DFT results

formula; symmetry; system; method; remark; average vF [10⁵ m/s]
Li2AgZn; P4/mmm; 6 GPa; DFT-HSE06; doubtful; 9.619
Pt2CdGa; P4/mmm; -; AM05; doubtful; 7.539